## Al1 B2 (P6/mmm, hexagonal), zirconium atom occupying an aluminum lattice site, 1 in 18
BEEF-vdW results
remark: doubtful
substitution energy: -1.73 eV

## Bi2 O6 Sb1 Y6 (Fmmm, orthorhombic)
r2SCAN results
volume: 20.0 Å³ per atom